DFT results

Formula & Theory & Remark & 298 K reaction enthalpy [eV] \\
\hline
net deposition reaction WCl5 (g) + 5⁄2 H2O (g) -> W (s) + 5⁄4 O2 (g) + 5 HCl (g) & ωB97M(2) with measured sublimation enthalpies & the same calculation in ωB97M-V missed its lab check & 6.40 \\